Simulation summary

r2SCAN+rVV10 run on Ga2BiSb (space group #122) finished: cell volume per atom = 30 Å³ per atom
r2SCAN's bands fitted to HSE06's (with spin-orbit coupling) run on Sn2As3P (space group #55) finished: E_g used (HSE06+SOC) = 1.05 eV
G0W0@HSE06 with spin-orbit coupling run on LaAsTe (space group Pnma) finished: E_inv (G0W0, negative for inverted bands) = 0.52 eV, classification margin from one-shot GW = 0.52 eV
Boltzmann transport in two models of scattering (r2SCAN's bands fitted to HSE06's, with spin-orbit coupling) run on RhGeTe (space group #61), temperature: 600, bands: hse06, doping: 21 finished: two-signed Seebeck coefficient S (T = 600 K) = 0.0 uV/K
r2SCANh run on LiGaTiO4 (space group #74) finished: net spin moment = 0.0 μ_B/atom
r²SCAN run on Cu64O (space group #38) finished: bulk modulus K = 161 GPa
r²SCAN run on ScPt2Al (space group #194) finished: formation energy per atom = -1.3 eV per atom
PBEsol run on SrAg4Au (space group #187) finished: modulus of elasticity in shear = 31 GPa, tensile modulus = 83 GPa
strained cells' stresses (r2SCAN) run on Cu2ZnSiSe3S (space group #8) finished: longitudinal modulus C_L as entered in AMSET = 120 GPa
r2SCAN+rVV10 with independent particles and HSE06's gap, at long wavelengths run on SrTb2S4 (space group #62) finished: long-wavelength birefringence in the independent-particle approximation = 0.050, independent-particle refractive index in the long-wavelength limit = 2.36
isotropic Eliashberg theory in r2SCAN run on Ti4N5 (space group #87), spin-orbit: if heavy finished: T_c (iso. Eliashberg, r2SCAN, incl. any SOC correction) = 13.4 K
r2SCAN with the gap of HSE06, with independent particles run on LaBiO2Se (space group #63) finished: extinction coefficient κ of the film at a wavelength of 633 nm = 0.00, optical constant n of the film at a wavelength of 633 nm = 2.77
r2SCANh run on BaNbO2N (space group Pmc21) finished: net spin moment = 0.0 μ_B/atom
r²SCAN run on Tl2Te2O7 (space group P1) finished: ρ_calc = 7.98 g cm⁻³, E_compound − E_competing phases = 78 meV per atom, E_coh = 3.53 eV per atom
r²SCAN run on Be5SeS4 (space group #119), temperature: 300 finished: lattice thermal conductivity along [001] at 300 K obtained by solving the BTE with r2SCAN force constants = 39.43 W/m·K
HSE06 run on Zr2Ta2O9 (space group #65) finished: computed bandgap energy = 4.0 eV
r2SCAN+rVV10 run on PtSnSe (11-20) surface (space group #146) (remark: may be polar) finished: specific surface energy = 1.4 J/m^2
r²SCAN run on CaBeTi2O6 (space group #26) finished: formation energy per atom = -3.2 eV per atom
r²SCAN run on PbTi2GeO6 (space group #146) finished: maximum thickness-mode coupling k_t² for longitudinal bulk acoustic waves = 27.4 %, maximum longitudinal piezoelectric coefficient d_33 = 38.1 pC/N, highest longitudinal piezoelectric stress constant = 1.17 C/m2, maximum effective transverse piezoelectric coefficient e31,f = 0.90 C/m2, largest g_33 over all crystal orientations = 299.3 mV m/N, max. harvester FoM e31,f²/ε = 2.4 GPa
PBEsol run on LiLuIr2Sn2 (space group #194) finished: bulk modulus K = 132 GPa
r2SCAN with independent particles and HSE06's gap, at 589 nm run on CaNb2O4 (space group #57) finished: birefringence Δn at 589 nm for a photon energy below the direct gap = 1.278, n at 589 nm (for ħω < direct E_g) = 3.09
r²SCAN run on C2ON2 (011) surface (space group #60) finished: specific surface energy = 0.5 J/m^2
r²SCAN run on Ta3Ru (001) surface (space group #123) finished: workfunction = 3.3 eV
r2SCAN+rVV10 run on Cd2SbAs (space group #29) finished: formation energy per atom = -0.1 eV per atom
r²SCAN run on CaPb5 (201) surface (space group #65) finished: specific surface energy = 0.4 J/m^2
Meep, on r2SCAN run on Ti3Ta4W12Ru4Os4Sn3 (space group #65) finished: extinction ratio of the wire-grid polarizer at 248 nm = 36.0 dB, TM transmittance of the wire grid at 248 nm = 47 %
r²SCAN run on BaInO (space group #123) finished: formation energy per atom = -1.8 eV per atom
r2SCAN+rVV10 run on Si7Se2 (001) surface (space group #119) finished: specific surface energy = 0.1 J/m^2
r2SCAN+U run on Cu2BeO4 (space group #141), temperature: 300 finished: κ_L along c at 300 K (r2SCAN+U, phonon BTE) = 10.23 W/m·K, enhancement of lattice thermal conductivity by isotopic purification at 300 K (r2SCAN+U) = 2.8 %
r²SCAN run on post-perovskite CaPtO3 finished: ρ_calc = 8.23 g cm⁻³, E_compound − E_competing phases = -16 meV per atom, E_coh = 5.05 eV per atom
r2SCAN+U run on NiPt2O6 (space group C2/c) finished: formation energy per atom = -0.7 eV per atom
the bands' velocities (r2SCAN, with PBEsol's spin-orbit correction) run on Pt2AgCd (space group #139), spin-orbit: if heavy finished: plasma energy ħω_p (r2SCAN) = 6.50 eV